First-principles data

At the HISS level, Ge on Si's site near the interface of pseudomorphic Si0.75Ge0.25 on Si(001) (3.4 Å into the Si from interface 1, at a site bonded to 4 Si) (remark: one site in one model; shallow levels aren't counted) shows a stable charge state across the Si0.75Ge0.25 band gap of 0.00 e. According to r²SCAN, interstitial O near the interface of HfO2/SiO2 on Si0.75Ge0.25(001) strained to Si (0.9 Å into the amorphous SiO2 from interface 1, the upper (001) face of Si0.75Ge0.25 against SiO2, bonded to 2 Si at charge 0, bonded to 2 Si at charge -2) (remark: one site in one model; shallow levels aren't counted; the defect moves or rebonds away from this site; its depth differs with its charge) has a stable charge state across the Si0.75Ge0.25 band gap of -2 e. According to HSE06, a Si dangling bond (backed by two Si and one Ge, a model of the Pb1 centre) with P in place of the Si near the interface of SiO2 on strained Si0.75Ge0.25(001), lattice-matched in-plane to Si (1.0 Å deep in Si0.75Ge0.25, measured from interface 1) (remark: one site in one model; shallow levels aren't counted) has a stable charge state across the Si0.75Ge0.25 band gap of 0.00 e.